Simulation summary

* clean Cu(111) single-crystal surface, ordered monolayer of the carboxylic acid C11H5F17O2 (R-COOH → RCOO* + ½ H2, R = 1H,1H,2H,2H-perfluorodecyl), 2.6 molecules per square nanometre, with 1 in the computational cell: rev-vdW-DF2 (remark: this kind of calculation missed its lab check) monolayer thickness (from the uncoated surface's top atom to the molecules', not counting H) 12.9 Å
* the gas-phase reaction SnMe(NMe2)3 + HF → SnF(NMe2)3 + CH4: PBE0-D3(BJ) (remark: not checked against measurements; the barrier from the reactants' complex may be much higher) activation enthalpy at 298 K (one step, from separated reactants) 80.4 kJ/mol, activation entropy at 298 K and 1 bar (one step, from separated reactants) -156 J/(mol K)
* Al3Sc (Pm-3m), Ni on Sc's site, rich limits set by the pure elements or spontaneous vacancies, ignoring other compounds: r2SCAN (remark: not checked against measurements) solution energy (Al-rich, Ni from bulk Ni) 0.13 eV, solution energy (Sc-rich, Ni from bulk Ni) 2.10 eV
* a-InGaZnO4 at a low density of 5.53 g/cm³, O atom (of those within 4 Å) whose 1s level changes most at an O vacancy (charge +2): LAK on r2SCAN geometries (remark: such values missed their lab check; a learned potential made the glass; some sites include a lasting rearrangement of the glass) size of the quadrupole coupling C_Q of ¹⁷O (mean over 32 sites) 3.96 MHz, size of the quadrupole coupling C_Q of ¹⁷O (lowest of 32 sites) 1.59 MHz, size of the quadrupole coupling C_Q of ¹⁷O (highest of 32 sites) 6.59 MHz, scatter (1σ) of the size of the quadrupole coupling C_Q of ¹⁷O (over 32 sites) 1.40 MHz, size of the quadrupole coupling C_Q of ¹⁷O (mean over the 5 sites where it's bonded to 2 In and 1 Ga) 5.25 MHz, size of the quadrupole coupling C_Q of ¹⁷O (mean over the 3 sites where it's bonded to 2 In, 1 Ga and 1 Zn) 3.64 MHz
* Ni_5/θ-TaN(0001)-Ta (clean surface, Ta-terminated), lowest-energy non-flat-lying structure: PBEsol shortest Ni-Ni distance within the cluster 2.27 Å, shortest distance to a surface Ta atom 2.39 Å, net Bader charge on the cluster -2.07 e, net Hirshfeld spin moment on the cluster 0.0 μB, adhesion energy against the free cluster frozen in this shape (positive if bound) 15.40 eV
* Mg and Nb co-doped wurtzite GaN (25% and 12.5% of cation sites, respectively), zero pressure, one Ga30Mg12Nb6N48 SQS, single-domain state: LDA (remark: not checked against measurements) elastic constant C11 282 GPa, elastic constant C12 127 GPa, elastic constant C13 106 GPa, elastic constant C33 257 GPa, elastic constant C44 72 GPa
* the aqueous half-reaction [SnF(OH)3(H2O)2] + 2 e⁻ ⇌ [SnF(OH)3]²⁻ + 2 H2O: PBE0-D3(BJ)/SMD//B3LYP-D4 with no outer waters and a literature proton hydration energy (remark: the same calculation in ωB97M-V/SMD missed its lab check; the method's mean absolute error on like measurements is 0.38 V) standard reduction potential vs SHE -0.59 V
* LaRuSi3 (I4mm), r2SCAN structure: r2SCAN + SOC product ρλ of resistivity and mean free path (constant mean free path, along a) 20.8 ×10⁻¹⁶ Ω m², product ρλ of resistivity and mean free path (constant mean free path, along c) 12.4 ×10⁻¹⁶ Ω m², product ρλ of resistivity and mean free path (constant mean free path, from the conductivity's mean over directions) 17.0 ×10⁻¹⁶ Ω m²
* monoclinic HfO2 (P21/c), La on Hf's site, charge -1, atom: O with 2 Hf at 1.97 to 2.07 Å and 1 La at 2.26 Å, 2.3 Å from the defect: r2SCAN ΔSCF (remark: such values missed their lab check) core-level O 1s binding-energy shift (relative to the same site in the perfect crystal) -0.61 eV, core-level O 1s binding-energy shift (relative to the mean over O's sites in the perfect crystal) -0.86 eV, initial-state part of the O 1s shift (relative to the same site in the perfect crystal) -0.60 eV, final-state (screening) part of the O 1s shift (relative to the same site in the perfect crystal) -0.01 eV
* orthorhombic NiSi (Pnma, #62), V_Si–P complex: r2SCAN+rVV10 on rescaled r2SCAN geometries (remark: not checked against measurements) log10 of the vacancies per host atom needed to trap half of the P (100 °C) -60.5, log10 of the vacancies per host atom needed to trap half of the P (400 °C) -33.7, log10 of the vacancies per host atom needed to trap half of the P (800 °C) -21.3
* amorphous ternary oxide containing gallium and zinc in a mole ratio of 1 to 5, Zn atom (bonded to 4 O at 1.89 to 2.20 Å), quenched structure 2, no defects: LAK on r2SCAN geometries (remark: such values missed their lab check; a learned potential made the glass) quadrupole coupling C_Q of ⁶⁷Zn 21.3 MHz
* a-InGaZnO (In:Ga:Zn = 3:1:1), Zn atom (bonded to 4 O; 2.35 Å from the defect) at interstitial H (charge -1; as a hydroxyl; nearest metals Zn at 2.3 Å, Zn at 2.5 Å, In at 2.5 Å, In at 2.8 Å and Ga at 3.0 Å): HSE06 on r2SCAN geometries (remark: such values missed their lab check; a learned potential made the glass; metals trap two of the electrons, and in HSE06 such forms are almost never as stable as charge +1; includes a lasting rearrangement of the glass) quadrupole coupling C_Q of ⁶⁷Zn 34.1 MHz
* aqueous cleavage of the B-O bond of [B(OH)3-OSiH3]⁻ (a cluster model of borosilicate glass) by F⁻, with 3 extra water molecules treated explicitly, 1 mol L⁻¹ etchant, via a dissociative pathway: PBE0-D3(BJ)/SMD//B3LYP-D4 (remark: this method missed its lab check; continuum solvation is poor at so high a charge) Gibbs energy of the reactant complex relative to the separated reactants (25 °C) 29.5 kJ/mol, Gibbs energy of the first transition state relative to the separated reactants (B-O breaks, 25 °C) 58.0 kJ/mol, Gibbs energy of the intermediate relative to the separated reactants (with the bond broken and nothing in its place, 25 °C) 20.4 kJ/mol, Gibbs energy of the second transition state relative to the separated reactants (B-F forms, 25 °C) 57.9 kJ/mol, Gibbs energy of the product complex relative to the separated reactants (25 °C) 32.0 kJ/mol
* Ca/Ge co-doped zinc-blende AlN (8.33% Ca and 8.33% Ge, as fractions of cation sites), zero stress, one Al40Ca4Ge4N48 special quasirandom structure (SQS): LDA (remark: not checked against measurements) lattice constant a 4.412 Å
* diamond cubic Si (Fd-3m), Au on Si's site next to interstitial F, charge 0, spin 1, about Cs symmetry, nucleus: Si with 4 Si at 2.34 to 2.36 Å, 3.74 Å from the atom with the most spin: DD-PBE0 on HSE06 geometries (remark: the ground state is unsure) net spin on the atom (in its Voronoi cell) 0.043 electrons
* gaseous Ir(acac)⁻, quartet, anion of: (acetylacetonato)iridium: ωB97X-D3(BJ) (remark: a ground state's spin is unsure) Hirshfeld charge on the Ir atom -0.46 e, Hirshfeld charge on the acetylacetonato ligand -0.54 e, Hirshfeld spin population on the Ir atom 2.81, Hirshfeld spin population on the acetylacetonato ligand 0.19
* a-InGaZnO (In:Ga:Zn = 1:1:4), In atom (with a share of the trapped electrons; neighbours O at 2.08, 2.12, 2.17 and 2.17 Å; nearest metal Ga at 2.77 Å; 2.55 Å from the defect) at an O vacancy holding one H (charge -1; as H on metal; the missing O was bonded to 1 In and 2 Zn; nearest metals Zn at 1.9 Å, Zn at 1.9 Å, In at 2.5 Å, Zn at 3.0 Å and Ga at 3.1 Å): r2SCAN ΔSCF (remark: not checked against measurements; a learned potential made the glass; metals trap two of the electrons, and in HSE06 such forms are almost never as stable as charge +1; includes a lasting rearrangement of the glass; without the cell's charged background, about 0.2 eV higher per unit of positive charge) core-level In 3d binding-energy shift (relative to its element's mean in the defect-free film) -0.22 eV
* bare Mo(110) vs. a-SiO2 (4.1 OH/nm²), initial uptake of MoCl5 after the inhibitor butanoic acid (100 Pa; a layer with a one-molecule gap in each cell wherever it stays), under 10 Pa of precursor: transition-state theory on rev-vdW-DF2//r2SCAN+rVV10 (no better than guessing on published processes) (remark: this method missed its lab check on sticking probabilities; first steps on ideal surfaces, not a film's selectivity; one patch of a glass that a learned potential made; the slab has a lower form; this approach missed its lab check on selectivity; uptake on SiO2 is rough) log10 of the uptake rate on Mo(110) over that on SiO2 (250 °C) 4.4
* amorphous In-Ga oxide (In:Ga = 1:1), O atom (neighbours Ga at 1.90 Å (which has 4 O), Ga at 1.96 Å (4 O), In at 2.27 Å (5 O), In at 2.32 Å (5 O); 2.5 Å from the defect) at an O vacancy (charge +2; the missing O was bonded to 1 In and 2 Ga; nearest metals In at 2.1 Å, Ga at 2.2 Å, Ga at 2.3 Å, Ga at 2.7 Å and Ga at 3.2 Å), 1 eV broadening, energy scale calibrated to ZnO's measured peak: LAK with a full core hole on r2SCAN geometries (remark: not checked against measurements; a learned potential made the glass; includes a lasting rearrangement of the glass) peak cross-section of the O K-edge absorption (1st of 2 peaks) 1.13 Mb, peak cross-section of the O K-edge absorption (2nd of 2 peaks) 0.82 Mb
* gas-phase reaction Ni(OAc)2 → Ni(OAc) + OAc: a collision-limit estimate on r2SCAN-D4//PBE0-D3(BJ) (remark: not checked against measurements; a ground state's spin is unsure) log10 of an upper bound on the high-pressure rate constant in s⁻¹ (200 °C) -25.3, log10 of an upper bound on the high-pressure rate constant in s⁻¹ (300 °C) -17.5, log10 of an upper bound on the high-pressure rate constant in s⁻¹ (400 °C) -12.0
* methylated amorphous SiO2 (a model of SiOCH), with 2.8 Si-CH3 and 1.4 OH per nm², reaction O-H* + AlEt3 → O-AlEt2* + C2H6 (AlEt3 = triethylaluminium), 1.45 nm² cell, gas at 10 Pa: transition-state theory on rev-vdW-DF2//r2SCAN+rVV10 (remark: not checked against measurements; one patch of a glass that a learned potential made; the slab may have a lower form) Arrhenius activation energy of desorption of the gaseous product (250 °C) 0.30 eV, log10 of the rate constant of desorption of the gaseous product in s⁻¹ (250 °C) 12.0
* pristine β-Si3N4(0001), etch step CF3I(g) → CF2 (on 1 N) + F (on 1 Si) + I (on 1 Si) (CF3I breaking its C-I bond), 1.50 nm² supercell: r2SCAN+rVV10 (remark: the surface is metastable, as it has a lower form) highest occupied level of the slab (before the step, relative to vacuum) -6.21 eV, lowest unoccupied level of the slab (before the step, relative to vacuum) -3.34 eV, change in the cell's outward dipole (at the transition state, from the surface before the step) 0.32 e Å
* α-GaN, pair made of N-site P and N-site As, defect charge of +2: r2SCAN Bader charge of N (one atom 3.6 Å from the defect's centre) -1.60 e, Bader charge of Ga (mean over 2 atoms 3.6 Å from the defect's centre) 1.48 e, Bader charge of N (one atom 3.7 Å from the defect's centre) -1.60 e, Bader charge of N (one atom 4.7 Å from the defect's centre) -1.58 e
* cubic Pt (Fm-3m, #225), (110)-oriented surface, 15.3 Å slab cut with a step profile, in-plane cell lengths 2.79 and 7.88 Å, Pt lying 2.33 Å inward of the outermost atom: r2SCAN (remark: a lower, probably false magnetic state was set aside) Bader charge -0.01 e, shortest Pt-Pt distance 2.682 Å
* C2H5 adsorbed on the hydroxylated α-Al2O3 (0001) surface (15.3 bridging OH nm⁻²), adsorbed as the whole molecule, 0.73 per square nanometre: r2SCAN+rVV10 (remark: not checked against measurements) adsorption energy (negative if bound) -0.30 eV
* gas-phase dissociative electron attachment e⁻ + InMe2(OtBu) → InMe(OtBu) + CH3⁻: PBE0-D3(BJ)//ωB97X-D3(BJ) (remark: not checked against measurements) thermochemical threshold energy at 0 K 2.58 eV
* NaCl-type GaN with Hf on 18.8% of cation sites, compensated by 6.25% cation-site vacancies, zero stress, one Ga36Hf9N48 special quasirandom structure (SQS): r2SCAN+rVV10 effective coordination number of Ga 5.3, mean bond length of Ga 2.091 Å, effective coordination number of Hf 5.8, mean bond length of Hf 2.170 Å, effective coordination number of N 5.2, mean bond length of N 2.112 Å
* reaction CF3OCF=CF2(g) + e⁻ → CF3OCFCF(g) + F⁻(g), parent molecule: perfluoro(methyl vinyl ether): B2GP-PLYP-D3(BJ)//ωB97X-D3(BJ) (remark: not checked against measurements) thermochemical threshold energy at 0 K 2.05 eV
* BHI on the (321) surface of molybdenum: rev-vdW-DF2 shortest bond from adsorbate B to surface Mo 2.19 Å, shortest bond from adsorbate H to surface Mo 1.91 Å, shortest bond from adsorbate I to surface Mo 2.84 Å, B-H bond length within the adsorbate 1.29 Å, B-I bond length within the adsorbate 2.32 Å
* gas-phase reaction HfCl3(NHEt) → HfCl3(NH2) + C2H4: CCSD(T)//PBE0-D3(BJ) (remark: not checked against measurements) reaction enthalpy at 298 K 70.8 kJ/mol
* isolated system of one neutral yttrium atom and one neutral iridium atom, different orbitals for different spins, lowest state found: scalar-relativistic r2SCAN expectation value of S² (0.35 Å apart) 2.32, expectation value of S² (0.4 Å apart) 2.01, expectation value of S² (0.45 Å apart) 2.01, expectation value of S² (0.5 Å apart) 2.01, expectation value of S² (0.6 Å apart) 2.01, expectation value of S² (0.7 Å apart) 2.00
* hcp-Zr symmetric tilt GB, GB plane (20-23), tilt axis [1-210]: r2SCAN (remark: not checked against measurements; r2SCAN puts another bulk phase lower; may depend on the cell's size) work of separation to the crystal's plain, relaxed faces 2.97 J/m²